Computed values

Within r²SCAN, Pd₂YCaSi₄ in Amm2 is found to have an unscreened Drude plasma energy of 5.00 eV, a minimum unscreened plasma energy over polarizations of 3.70 eV, an energy of the lowest-lying plasmon of 16.08 eV, a percentage of solar radiation absorbed by an opaque slab of 44 %, a visible light transmittance of a 10 nm film of 37 % and a spectral width of the indefinite-permittivity range of 0.00 eV.